| compound | system | method | remark | O 1s core-level shift (CLS) from the mean O binding energy in the pristine film [eV] |
|---|---|---|---|---|
| amorphous-phase InGaZnO4 | O atom (neighbours Zn at 1.94 Å (which has 4 O), Zn at 1.95 Å (4 O), Zn at 2.06 Å (5 O), In at 2.51 Å (6 O); 3.32 Å from the defect) at an O vacancy (charge 0; the missing O was bonded to 2 In and 2 Zn; nearest metals In at 1.7 Å, Zn at 1.8 Å, In at 2.4 Å, Ga at 3.0 Å and Zn at 3.5 Å) | r2SCAN ΔSCF | not checked against measurements; a learned potential made the glass; includes a lasting rearrangement of the glass | -0.70 |